First-principles data

| compound | symmetry | case | theory | remark | substitution energy [eV] |
|---|---|---|---|---|---|
| Fr2ScInBr6 | Fm-3m | point defect Pb_In, 1 in 4 | r2SCAN | doubtful | 1.20 |
| Cu3Zn | P63/mmc | Au substituting for Zn, 1 in 6 | BEEF-vdW | doubtful: it includes the strain energy of another functional's geometry | 0.24 |